cubic Ba2O6RuTa in Fm-3m | HSE12s | maximum local spin moment 0.862 μB